Computed values

Compound	Case	Functional	Remark	C_Q(¹⁷O) [MHz]
a-InGaZnO<sub>4</sub> (low density, 5.53 g/cc)	O atom (bonded to 2 Ga and 1 Zn; 2.37 Å from the defect) at an O vacancy holding two H (charge +2; as one H on metal and a hydroxyl; the missing O was bonded to 1 In and 2 Ga; nearest metals Ga at 1.7 Å, In at 2.2 Å, Ga at 2.5 Å, Zn at 3.0 Å and Ga at 3.5 Å)	LAK on r²SCAN geometries	such values missed their lab check; a learned potential made the glass	4.40